Simulation summary

crystal  symmetry  system  method  remark  length of the most stretched V–C bond at 10% tensile strain [Å]  length of the most stretched V–C bond at 12.5% tensile strain [Å]  length of the most stretched V–C bond at 15% tensile strain [Å]  length of the most stretched V–C bond at 17.5% tensile strain [Å]  length of the most stretched V–C bond at 20% tensile strain [Å]  length of the most stretched V–C bond at 22.5% tensile strain [Å]
VC  Fm-3m  in tension along [111], other stresses relaxed  r²SCAN  run without spin, though a magnetic state lies lower at the highest stress; past the first instability in r2SCAN  2.118  2.131  2.145  2.159  2.172  2.184